Computed values

low-density amorphous InGaZnO4 (5.24 g/cm³), Ga atom (neighbours O at 1.81, 1.82, 1.90 and 1.90 Å; nearest metal Ga at 2.98 Å), non-defective cell, melt-quench realization 5 by LAK ΔSCF on r2SCAN geometries (remark: not checked against measurements; a learned potential made the glass) -> core-level Ga 2p binding-energy shift (relative to its element's mean in the defect-free film) 0.02 eV
β-gallium oxide (space group No. 12), missing O atom, charge 0, on the O site with 3 Ga at 1.84 to 1.94 Å, atom: Ga with 3 O at 1.88 to 1.93 Å and 1 Ga at 2.51 Å, 1.6 Å from the defect by PBEsol ΔSCF on r2SCAN geometries (remark: such values missed their lab check, which had only other elements) -> core-level Ga 2p binding-energy shift (relative to the same site in the perfect crystal) -0.38 eV, core-level Ga 2p binding-energy shift (relative to the mean over Ga's sites in the perfect crystal) -0.31 eV
wurtzite gallium nitride, native N interstitial, charge +3, atom: Ga with 3 N at 1.87 to 1.88 Å, 2.5 Å from the defect by r2SCAN ΔSCF (remark: such values missed their lab check, which had only other elements) -> core-level Ga 2p binding-energy shift (relative to the perfect crystal) 2.04 eV, initial-state part of the Ga 2p shift (relative to the perfect crystal) 2.13 eV, final-state (screening) part of the Ga 2p shift (relative to the perfect crystal) -0.09 eV